DFT results

Q: What does PBEsol give for a cluster of 3 Ni atoms on graphene (lowest form found, unreacted with the surface) (remark: the same calculation in r2SCAN+rVV10 missed its lab check)?
A: The energy released per atom when isolated adatoms aggregate into the cluster (positive if exothermic) is 0.72 eV, the single-atom removal energy, referenced to an isolated adatom on the surface is 1.75 eV, the per-atom energy with the bulk metal as zero is 2.64 eV and the average energy per atom needed to remove all atoms of the cluster from the surface to vacuum as free atoms is 2.82 eV.

Q: What does rev-vdW-DF2 give for the reaction SiN(CH3)2* + H* → HN(CH3)2* + Si* on Si-terminated TaSi2(10-12) (remark: this method missed its lab check; the saddle is only one stage's, and another may be higher; DFT didn't follow the whole path)?
A: The E_a relative to separately adsorbed reactants is 1.30 eV.